An O atom (bonded to 2 In and 1 Zn; 2.77 Å from the defect) at an O vacancy holding two H (charge 0; as two H on metals; the missing O was bonded to 2 In and 1 Ga; nearest metals Ga at 1.7 Å, In at 2.0 Å, In at 2.4 Å, Ga at 3.3 Å and Zn at 3.8 Å) in underdense amorphous InGaZnO4 of density 4.75 g/cm³ was studied in HSE06 on r2SCAN geometries (remark: such values missed their lab check; a learned potential made the glass), where its C_Q (e²qQ/h) of ¹⁷O equals 4.60 MHz.